Simulation summary

Task: estimate the LAK on r2SCAN+rVV10 geometries result for the 2H polytype of WSe2 (P63/mmc) with oxygen replacing 6.25% of the selenium (2.0×10²¹ dopant atoms per cm³) (layered bulk, periodic dopants (q = 0), undoped r2SCAN+rVV10 cell, w/o SOC) (remark: not checked against measurements).
Answer: number of free charge carriers in the host bands per impurity atom 0.00

Q: What does LAK on r2SCAN geometries give for aluminum-doped InP (F-43m) with a dopant concentration of 3.1×10²⁰ atoms/cm³ (1.56% of the indium replaced) (neutral dopants in a periodic supercell, lattice constants fixed at the undoped r2SCAN+rVV10 values, without SOC) (remark: not checked against measurements)?
A: The number of free charge carriers in the host bands per impurity atom is 0.00.

Task: estimate the r2SCAN on r2SCAN+rVV10 geometries result for the 2H polytype of MoTe2 (P63/mmc) with sulfur replacing 6.25% of the tellurium (1.6×10²¹ dopant atoms per cm³) (layered bulk, periodic dopants (q = 0), undoped r2SCAN+rVV10 cell, w/o SOC) (remark: not checked against measurements).
Answer: number of free charge carriers in the host bands per impurity atom 0.00

Task: estimate the r2SCAN result for scandium-doped GaAs (F-43m) with a dopant concentration of 6.9×10²⁰ atoms/cm³ (3.12% of the gallium replaced) (neutral dopants in a periodic supercell, undoped r2SCAN lattice parameters, without SOC) (remark: not checked against measurements).
Answer: number of free charge carriers in the host bands per impurity atom 0.00

Task: estimate the LAK on r2SCAN geometries result for O-substituted SiGe (F-43m, Si-site dopant fraction 6.25%, dopant concentration 1.5×10²¹ cm⁻³) (ordered alloy, periodic array of neutral dopants, at the undoped r2SCAN lattice, site symmetry mm2, no spin-orbit coupling) (remark: not checked against measurements; the host is distorted throughout the cell; another form is close in energy, and other methods may prefer it; one dopant per cell can't show mixed charge states).
Answer: number of free charge carriers in the host bands per impurity atom 0.00

Q: What does TASK on r2SCAN geometries give for InGaZnO4 (R3m) with Sb on 4% of the In sites (4.9×10²⁰ cm⁻³) (crystal with Ga and Zn in separate layers, periodic array of neutral dopants, at the undoped r2SCAN lattice, no spin-orbit coupling) (remark: not checked against measurements; one dopant per cell can't show mixed charge states)?
A: The number of free charge carriers in the host bands per impurity atom is 0.00.

Task: estimate the LAK on r2SCAN+rVV10 geometries result for Si-doped 2H-MoTe2 (P63/mmc) with 2.08% of Te sites substituted (5.4×10²⁰ cm⁻³) (layered bulk, periodic dopants (q = 0), undoped r2SCAN+rVV10 cell, w/o SOC) (remark: not checked against measurements; one dopant per cell can't show mixed charge states).
Answer: number of free charge carriers in the host bands per impurity atom 0.00

Q: What does HSE06 on r2SCAN geometries give for Zn-doped 3C-SiC (F-43m) with 6.25% of the C sites substituted (3.0×10²¹ cm⁻³) (neutral dopants in a periodic supercell, undoped r2SCAN lattice parameters, without SOC) (remark: not checked against measurements; one dopant per cell can't show mixed charge states)?
A: The number of free charge carriers in the host bands per impurity atom is 0.00.